| Formula | Space group | System | Method | Remark | Result |
|---|---|---|---|---|---|
| antifluorite dipotassium monoxide | No. 225 | - | r²SCAN | - | net magnetic moment μ 0.00 μB per atom |
| tetragonal Ga$_2$MgGeN$_4$ | No. 121 | temperature: 300 | Boltzmann equation in r2SCAN+rVV10 | - | isotropic average of the lattice thermal conductivity tensor at 300 K (Boltzmann transport, r2SCAN meta-GGA) 94.09 W/(m·K); vdW-corrected r2SCAN phonon thermal conductivity κ$_{ph}$ in the direction of poorest heat conduction at 300 K 93.6 W/(m·K); κ$_L$,max/κ$_L$,min at 300 K (r2SCAN, BTE) 1.01; average relative linewidth ⟨Γ/ω⟩ at 300 K from the r2SCAN phonon Boltzmann equation 0.40 %; off-diagonal share of the lattice thermal conductivity at 300 K from r2SCAN Boltzmann transport 0.11 % |
| RbNaMo2O4 | R-3m | - | r2SCAN+U | - | cell volume per atom 13.2 Å3/atom |
| HfTi3 | P63/mmc | (10-10) surface | r²SCAN | - | γ$_{surf}$ 2.13 J m-2 |
| Y4ZrRuRhN | Cc | - | r²SCAN | - | cell volume per atom 21.4 Å3/atom |
| monoclinic Cu$_2$LaO$_4$ | No. 15 | - | HSE06 | without scattering by spins | κ$_L$ along a at 300 K (HSE06, BTE) 10.69 W/(m·K); κ$_{ph}$,b (300 K, HSE06 BTE) 13.42 W/(m·K); HSE06 lattice thermal conductivity κ$_{lat}$ in the c direction at 300 K from the phonon Boltzmann equation 10.63 W/(m·K); κ$_L$,avg (300 K, isotopically pure, BTE, HSE06) 11.46 W/(m·K); phonon thermal conductivity in the direction of highest conductivity at 300 K from HSE06 Boltzmann transport calculations 13.42 W/(m·K) |
| rhombohedral RuTiSi$_2$Se$_6$ | No. 146 | - | r2SCAN+rVV10 | - | formation energy per atom -0.65 eV per atom |
| monoclinic V$_5$TiO$_8$ | No. 8 | - | r2SCAN+U | - | shear modulus μ 61 GPa; modulus of elasticity 165 GPa |